Simulation summary

* short-circuited capacitor of tetragonal P4mm PbZr0.5Ti0.5O3(001) with O-terminated RuO2(101) electrodes, 11 cation planes thick, ending in (Zr,Ti)O2, ordered alloy, rutile RuO2 strained to fit the film, abrupt single-domain model, at the interface that the polarization points toward: r²SCAN+rVV10 (remark: not checked against measurements; the electrode is strained by up to 5.5%; an electrode reconstructed; the film reconstructed here) areal density of contacts between zirconium in the film and ruthenium in the electrode 8.4 per nm², length of the shortest contact between zirconium in the film and ruthenium in the electrode 2.88 Å, ⟨d⟩ of Zr(film)–Ru(electrode) contacts 3.25 Å